Crystal	Space group	Theory	Formation energy [eV atom⁻¹]
LuScMg4Rh4	P4/mmm, tetragonal	r2SCAN	-0.68